With dielectric-dependent PBE0, we obtain for 4H-SiC with an a-Al₀.₇Sc₀.₃O₁.₅ overlayer (remark: a learned potential made the glass) a calculated insulator band gap of 6.777 eV.